When Ca_i migration in beta-gallium(III) oxide (path: the lowest for long-range travel along one line, charge +2) is calculated with DFT-HSE06 (remark: a rival form or path lies close; not checked against measurements), the migration volume ΔVm = ∂Em/∂P is 3.9 Å^3, the strain derivative of the migration barrier for biaxial strain in the (001) plane (tensile positive) is -186 meV/% and the dE_m/dε (uniaxial stress ∥ [100], tensile ε > 0) is -113 meV/%.
When Zr_i migration in cubic diamond (carbon) (path: the lowest for long-range travel, charge 0) is calculated with DFT-r2SCAN (remark: depends on the cell's size; this method missed its lab check), the migration volume ΔVm = ∂Em/∂P is -0.9 Å^3, the strain derivative of the migration barrier for biaxial strain in the (001) plane (tensile positive), minimum over orientations is -276 meV/%, the highest slope of migration energy vs. tensile biaxial strain in the (001) plane among hop orientations is 547 meV/%, the lowest (signed) strain coefficient of the migration energy among orientations, under uniaxial tension along [110] is -393 meV/% and the largest (most positive) strain coefficient of the migration energy among orientations, under uniaxial tension along [110] is 317 meV/%.
When V_Si-mediated N_Si diffusion in silicon (Si) (path: the lowest for long-range travel, charge -1) is calculated with DFT-r2SCAN (remark: this method missed its lab check), the migration volume ΔVm = ∂Em/∂P is 8.3 Å^3, the strain derivative of the migration barrier for biaxial strain in the (001) plane (tensile positive), minimum over orientations is -106 meV/%, the highest slope of migration energy vs. tensile biaxial strain in the (001) plane among hop orientations is -32 meV/%, the lowest (signed) strain coefficient of the migration energy among orientations, under uniaxial tension along [110] is -177 meV/% and the largest (most positive) strain coefficient of the migration energy among orientations, under uniaxial tension along [110] is 147 meV/%.
We ran DFT-PBEsol on Hf migration by the vacancy mechanism in wurtzite AlN (P63mc) (path: the lowest for long-range travel, on Al's site, paired with a vacancy of Al, charge -2) (remark: a rival form or path lies close; not checked against measurements) and found that its migration volume ΔVm = ∂Em/∂P is 3.1 Å^3, its strain derivative of the migration barrier for biaxial strain in the (001) plane (tensile positive) is 78 meV/%, its lowest (signed) strain coefficient of the migration energy among orientations, under uniaxial tension along [100] is 5 meV/% and its largest (most positive) strain coefficient of the migration energy among orientations, under uniaxial tension along [100] is 45 meV/%.